Calculated properties

* MgInAlO4 in R3m, (11-20) surface, 6.6 Å film: PBE0 ionization potential 7.2 eV
* orthorhombic Ga₃PAs₂ in No. 44, (100)-oriented surface, 5.9 Å film: PBEsol ionization potential 5.1 eV